formula; space group; case; functional; wavenumber of the lowest-lying optical phonon at the Brillouin zone centre (negative if imaginary) [cm⁻¹]
C5H10CdN4O4S2; P212121; at 6 GPa; r²SCAN+D3(BJ); 38.25